Calculated properties

r2SCAN+rVV10 run on a free-standing (111) film of 8 cation layers cut from monoclinic (P21/c) Hf0.5Zr0.5O2, Hf and Zr in alternate planes, with 4 × (O replaced by 2 F) on each face per 49 Å² cell (remark: not checked against measurements) finished: deviation of the cation interplanar spacing d_1,2 from its bulk value (planes indexed from the higher-vacuum-level surface) = 2.9 %, deviation of the cation interplanar spacing d_2,3 from its bulk value (planes indexed from the higher-vacuum-level surface) = 0.0 %, deviation of the cation interplanar spacing d_3,4 from its bulk value (planes indexed from the higher-vacuum-level surface) = 0.0 %, deviation of the cation interplanar spacing d_4,5 from its bulk value (planes indexed from the higher-vacuum-level surface) = 0.0 %, deviation of the cation interplanar spacing d_5,6 from its bulk value (planes indexed from the higher-vacuum-level surface) = 0.1 %, deviation of the cation interplanar spacing d_6,7 from its bulk value (planes indexed from the higher-vacuum-level surface) = 0.1 %
r2SCAN+rVV10 run on a free-standing (100) film of 8 cation layers cut from tetragonal (P42/nmc) HfO2, indexed on a 3.6 × 3.6 × 5.2 Å cell, at +1.5% biaxial strain, bare (remark: this method missed its lab check; the film left that phase as it relaxed, and what it became depends on the search) finished: bulk-referenced out-of-plane strain between cation planes 1 and 2 (labeled from the surface, two-face average) = -36.9 %, bulk-referenced out-of-plane strain between cation planes 2 and 3 (labeled from the surface, two-face average) = 41.0 %, bulk-referenced out-of-plane strain between cation planes 3 and 4 (labeled from the surface, two-face average) = -29.1 %, bulk-referenced out-of-plane strain between cation planes 4 and 5 (labeled from the surface, two-face average) = 35.7 %